First-principles data

dried amorphous SiO2, with strained, exposed Si and 1.4 free OH per nm², O atom (in C4H10O3P; bonded to H and P) of reacted BuPO3H2 (split into C4H10O3P (on Si) and H (on O)), coverage 0.69 per nm²
functional: PBEsol ΔSCF on r2SCAN+rVV10 geometries
remark: its lab check passed, but had no case like this; one small patch, and a learned potential made the glass; the surface is metastable, as it has a lower form; other products may be lower
core-level O 1s binding energy (from the vacuum level of the adsorbate-free surface, calibrated to one measured line): 539.74 eV
core-level O 1s binding-energy shift (relative to the substrate's own line): 1.57 eV

non-crystalline HfO2 carrying 6.7 OH per nm² of surface, surface O atom (bonded to H and 2 Hf; 1.3 Å below the surface's top heavy atom; one of 5 alike)
functional: HSE06 ΔSCF on r2SCAN+rVV10 geometries
remark: its lab check passed, but had no case like this; one small patch, and a learned potential made the glass
core-level O 1s binding energy (from the vacuum level, calibrated to one measured line): 536.51 eV
core-level O 1s binding-energy shift (relative to the substrate's own line): 2.16 eV

amorphous Al2O3 with 7.2 OH per nm², surface O atom (bonded to 3 Al; accepting an H bond from O; 2.9 Å below the adsorbate-free surface's top heavy atom) beside intact adsorbed BCl3, coverage 0.90 per nm²
functional: HSE06 ΔSCF on r2SCAN+rVV10 geometries
remark: its lab check passed, but had no case like this; one small patch, and a learned potential made the glass; the surface is metastable, as it has a lower form; a bond of the surface opens
core-level O 1s binding energy (from the vacuum level of the adsorbate-free surface, calibrated to one measured line): 535.86 eV
core-level O 1s binding-energy shift (relative to the substrate's own line): -0.13 eV